First-principles data

tetragonal AlInN2 (space group #115), +3% uniaxial strain along [100] | PBEsol+D4 (remark: doubtful) | ⟨ε∞⟩: 6.330 | orientationally averaged refractive index in the long-wavelength limit: 2.516
monoclinic Mg2RuIn2Ga (space group #12) | DFT-PBEsol (remark: doubtful: the cell and its end members may not have kept one structure) | alloy formation enthalpy from the R-3m parent compounds Mg2RuGa3 and Mg2RuIn3: 19.46 meV per atom